Calculated properties

compound; space group; functional; result
HfVNi2Cu2Al2; P-4m2; DFT-r2SCAN; "copper 3d occupation number per atom 9.7; occupied Cu 3d band centre relative to E_F -3.96 eV; aluminum 3p occupation number per atom 2.7; occupied Al 3p band centre relative to E_F -3.70 eV"
TbCoSi3; I4mm; DFT-r2SCAN; "⟨q_Bader⟩(Tb) 1.59 e; ⟨q_Bader⟩(Co) -1.12 e; ⟨q_Bader⟩(Si) -0.16 e"
Sr2Rh4Sb3As; P-4m2; DFT-r2SCAN; D(E_F) with spin-orbit interaction 0.49 per eV per atom
NbVO4; I41md; r²SCAN+U; "single-crystal elastic constant C11 471 GPa; single-crystal elastic constant C12 32.4 GPa; single-crystal elastic constant C13 152 GPa; single-crystal elastic constant C33 379 GPa; single-crystal elastic constant C44 89.2 GPa; single-crystal elastic constant C66 45.8 GPa"
Ba3V2O3S4; P6_3; DFT-r2SCAN; "sulfur 3p occupation number per atom 5.0; S 3p-band center vs. VBM (occupied states) -2.71 eV"
WIr2Pt4; C2/m; DFT-r2SCAN; "tungsten 5d occupation number per atom 4.8; occupied W 5d band centre relative to E_F -3.83 eV; iridium 5d occupation number per atom 7.9; occupied Ir 5d band centre relative to E_F -3.55 eV; platinum 5d occupation number per atom 8.9; occupied Pt 5d band centre relative to E_F -3.94 eV"
EuB2S4; P2_1/c; DFT-r2SCAN; E_f -1.07 eV atom⁻¹
BaInAs; P4/nmm; r²SCAN+rVV10; E_f -0.88 eV atom⁻¹
clinoenstatite (MgSiO3); P21/c; DFT-r2SCAN; "silicon 3p occupation number per atom 0.9; Si 3p-band center vs. VBM (occupied states) -4.45 eV; oxygen 2p occupation number per atom 5.3; O 2p-band center vs. VBM (occupied states) -2.65 eV"
HgAuO2; P-1; DFT-HSE06; computed band gap E_g 1.33 eV
Rb3Ag2NiCl9; P-3m1; DFT-HSE06; computed band gap E_g 0.00 eV
CaCrF5; Immm; DFT-HSE06; size of the largest magnetic moment inside any chromium atomic sphere 2.40 μ_B
C11H10O5; P2_1; r²SCAN+rVV10; "minimum H–O interatomic distance 0.99 angstrom; minimum C–H interatomic distance 1.08 angstrom; minimum C–O interatomic distance 1.22 angstrom; first-neighbor distance r(C–C) 1.37 angstrom"
CaYAuSe3; Cmcm; DFT-r2SCAN; E_f -1.62 eV atom⁻¹
Li2AuNpO6; C2/m; DFT-r2SCAN; "minimum Np–O interatomic distance 1.81 angstrom; minimum Li–O interatomic distance 1.96 angstrom; minimum Au–O interatomic distance 1.98 angstrom"
KMn(CN)3; P2_1/c; DFT-r2SCAN; "minimum C–N interatomic distance 1.17 angstrom; minimum Mn–C interatomic distance 1.92 angstrom; minimum Mn–N interatomic distance 2.17 angstrom; minimum K–N interatomic distance 2.89 angstrom"
NpCl2F; Cm; r²SCAN+rVV10; "E_above_hull 44 meV/atom; cohesive energy per atom 5.16 eV atom⁻¹; crystallographic density D_x 5.86 g/cm³; heat of formation with spin-orbit effects included -2.987 eV atom⁻¹"
LaY2Rh3; P-3m1; DFT-r2SCAN; "⟨q_Bader⟩(La) 1.30 e; ⟨q_Bader⟩(Y) 1.62 e; ⟨q_Bader⟩(Rh) -1.51 e"
Ti3RhC2; P6_3/mmc; DFT-r2SCAN; "3d-projected local density of states at the Fermi level per eV per titanium atom 0.35; 4d-projected local density of states at the Fermi level per eV per rhodium atom 0.43; 2p-projected local density of states at the Fermi level per eV per carbon atom 0.041"
Ba3CaTi2O8; P-3m1; DFT-r2SCAN; "E_above_hull 9 meV/atom; cohesive energy per atom 6.19 eV atom⁻¹; crystallographic density D_x 4.80 g/cm³"
Y2Ni4ZnGa3; P-4m2; DFT-r2SCAN; net magnetization 0.00 Bohr magnetons per atom
Mn4BiSb3; Pmm2; r²SCAN + SOC; "magnetocrystalline anisotropy constant 1.49 MJ/m³; magneto-crystalline anisotropy energy E_MCA 0.42 meV per magnetic atom; magnetic anisotropy field H_K 3.8 T; κ (magnetic hardness) 1.38; theoretical (BH)_max 196 kJ/m³; spin contribution to the magnetization 0.99 T"
C3H18ClLaNO13P3; Cc; r²SCAN+rVV10; "K/G 1.89; P-wave velocity V_P 4.64 km s⁻¹; transverse elastic wave velocity v_t 2.58 km s⁻¹; Debye velocity 2.87 km s⁻¹; Debye temperature (Θ_D) 404 K; minimal lattice thermal conductivity (k_min) 1.2 W m⁻¹ K⁻¹"
Zr4AlSnN2; P-6m2; DFT-r2SCAN; V/N 16.8 A^3/atom
Y2Co2Sn; C2/c; DFT-r2SCAN; "EFG V_zz (Sn) -5.87 ×10²¹ V/m²; EFG asymmetry parameter η at the Sn site 0.06"
CaNi3Zn2; P6/mmm; DFT-r2SCAN; "reflectance trough wavelength 420 nm; R_min at the reflectivity dip 40 %"
Sr5Al5Sb; P-6m2; DFT-r2SCAN; "imaginary part of the dielectric constant due to interband transitions at 3 eV 14; imaginary part of the dielectric constant due to interband transitions at 5 eV 4.9"
LaCoSiN; P4/nmm; DFT-r2SCAN; "absorption cross section per particle volume (C_abs/V) for a small sphere immersed in water, 400 to 700 nm 14 μm²/μm³; absorption cross section per particle volume (C_abs/V) for a small sphere immersed in water, 700 to 1350 nm 9.0 μm²/μm³"
double perovskite Ca2FeReO6; -; r²SCAN+U; "K/G 2.20; P-wave velocity V_P 6.29 km s⁻¹; transverse elastic wave velocity v_t 3.35 km s⁻¹; Debye velocity 3.74 km s⁻¹; Debye temperature (Θ_D) 491 K; minimal lattice thermal conductivity (k_min) 1.4 W m⁻¹ K⁻¹"
Ba7Ca2Mn5O20; R-3m; r²SCAN+U; m_e* 4.20 m_0
YPtCu; Cmcm; DFT-r2SCAN; "real part of the dielectric function at 633 nm -2.9; imaginary part of the relative permittivity at 633 nm 13"
La2PS; Pmmn; r²SCAN+rVV10; "⟨q_Bader⟩(La) 1.65 e; ⟨q_Bader⟩(P) -1.82 e; ⟨q_Bader⟩(S) -1.48 e"